First-principles data

| formula | symmetry | method | result |
|---|---|---|---|
| hexagonal AgCs3O | P63/mmc, hexagonal | DFT (PBE) | calculated density 3.95 g/cc; ΔE vs. competing phases 13 meV atom⁻¹; cohesive energy Ec 2.17 eV/atom |
| tetragonal In4Au4Na | I4/m, tetragonal | DFT (r2SCAN) | calculated density 9.08 g/cc; ΔE vs. competing phases 92 meV atom⁻¹; cohesive energy Ec 2.95 eV/atom; density of states at the Fermi energy 0.22 per eV per atom |
| monoclinic FeMnBaKS4 | C2, monoclinic | DFT (r2SCAN) | calculated density 3.46 g/cc; cohesive energy Ec 4.24 eV/atom |
| tetragonal Mn3Li5P4 | I-42m, tetragonal | DFT (r2SCAN) | calculated density 2.77 g/cc; ΔE vs. competing phases 19 meV atom⁻¹; cohesive energy Ec 3.33 eV/atom; density of states at the Fermi energy 0.33 per eV per atom |